## GeSi2O6 (space group C222), +1.6% biaxial strain in the (001) plane, other dimensions held
DFT-PBEsol results
remark: doubtful
harmonic average of the effective mass of holes over crystal directions: 2.820 m_0

## ordered AgAl$_{0.5}$Ga$_{0.5}$Se$_{2}$ (space group I-4, #82)
DFT-r2SCAN results
harmonic average of the effective mass of holes over crystal directions: 0.382 m_0

## SbNSe (space group P2$_{1}$/c, #14), -1% (001) biaxial strain
optB88-vdW results
harmonic average of the effective mass of holes over crystal directions: 0.270 m_0

## NaCaSbCl$_{6}$ (space group P312, #149)
DFT-HSE06 results
remark: doubtful
harmonic average of the effective mass of holes over crystal directions: 1.762 m_0

## HgIn$_{2}$PbI$_{3}$Cl (space group P-1, #2), P1 ordered phase, 47% dissimilar pairs
WC results
harmonic average of the effective mass of holes over crystal directions: 0.363 m_0

## Ga2O2ClBr (space group Pmm2)
HSE06+D3 results
remark: doubtful
harmonic average of the effective mass of holes over crystal directions: 0.624 m_0

## SiI3At (space group Pmn21)
mTASK results
harmonic average of the effective mass of holes over crystal directions: 1.527 m_0

## ordered MgTiIrIn$_{0.5}$Al$_{0.5}$ (space group P-4m2, #115), -0.5% (001) biaxial strain
DFT-PBEsol results
harmonic average of the effective mass of holes over crystal directions: 0.683 m_0
50th-percentile optical transition energy: 2.365 eV
ΔE vs. the undeformed cell: 0.340 meV/atom
average in-plane stress (tensile positive): -0.634 GPa

## lithium metaplumbate (space group Cmc2$_{1}$, #36)
DFT-PBEsol results
harmonic average of the effective mass of holes over crystal directions: 1.770 m_0
G$_{VRH}$: 22.32 GPa
Young's modulus (Voigt–Reuss–Hill average): 59.27 GPa
ν$_{VRH}$: 0.328
isotropic aggregate V$_{P}$: 3.822 km/s

## Mo$_{3}$SSe$_{5}$ (space group Cm, #8), -1.5% (001) biaxial strain
r2SCAN+D3(BJ) results
harmonic average of the effective mass of holes over crystal directions: 0.833 m_0
ΔE vs. the undeformed cell: 4.122 meV/atom
average in-plane stress (tensile positive): -2.103 GPa

## Bi7SbSe12 (space group Pm), on the lattice of Bi7SbS12
rev-vdW-DF2 results
remark: doubtful
harmonic average of the effective mass of holes over crystal directions: 0.364 m_0

## Hg$_{2}$Mg$_{5}$S$_{4}$Se$_{3}$ (space group R3m, #160)
DFT-PBEsol results
harmonic average of the effective mass of holes over crystal directions: 0.232 m_0

## CH$_{4}$N$_{2}$Se (space group Pmc2$_{1}$, #26), lattice parameters set to CH$_{4}$N$_{2}$S values
r2SCAN+D3(BJ) results
remark: doubtful: a control may not isolate what it is meant to, or may not be quite as described
harmonic average of the effective mass of holes over crystal directions: 0.913 m_0

## SrB$_{2}$O$_{3}$F$_{2}$ (space group P31m, #157)
rev-vdW-DF2 results
remark: doubtful
harmonic average of the effective mass of holes over crystal directions: 1.812 m_0

## CsCdTlP$_{2}$ (space group C2/m, #12)
DFT-r2SCAN results
harmonic average of the effective mass of holes over crystal directions: 0.476 m_0

## Ba$_{2}$La$_{2}$ZnW$_{2}$O$_{12}$ (space group R-3, #148)
DFT-PBEsol results
harmonic average of the effective mass of holes over crystal directions: 2.860 m_0

## Be8CoIrAl2 (space group P-4m2), at 1.5 GPa
DFT-r2SCAN results
harmonic average of the effective mass of holes over crystal directions: 0.300 m_0
50th-percentile optical transition energy: 3.013 eV

## K2CaI4 (space group I4/mmm)
DFT-PBEsol results
harmonic average of the effective mass of holes over crystal directions: 1.299 m_0

## C6F2N4S2 (space group P21/c), at 6 GPa
r2SCAN+SOC results
harmonic average of the effective mass of holes over crystal directions: 2.273 m_0

## HgAlInS2Te2 (space group C2)
DFT-r2SCAN results
harmonic average of the effective mass of holes over crystal directions: 0.344 m_0

## delafossite copper indium oxide (space group R-3m, #166), +3% shear deformation between [1-100] and [11-20]
DFT-r2SCAN results
remark: doubtful
harmonic average of the effective mass of holes over crystal directions: 2.570 m_0

## C$_{18}$H$_{12}$N$_{4}$ (space group P-1, #2), at p = 1.5 GPa
SCC-DFTB+LJ (tight binding) results
remark: doubtful
harmonic average of the effective mass of holes over crystal directions: 2.187 m_0

## ordered K$_{2}$CuAs$_{0.5}$Sb$_{0.5}$ (space group Amm2, #38), -3% axial strain in the [100] direction
DFT-PBEsol results
harmonic average of the effective mass of holes over crystal directions: 1.664 m_0

## MgLaScO$_{4}$ (space group Aem2, #39)
DFT-PBEsol results
remark: doubtful
harmonic average of the effective mass of holes over crystal directions: 3.906 m_0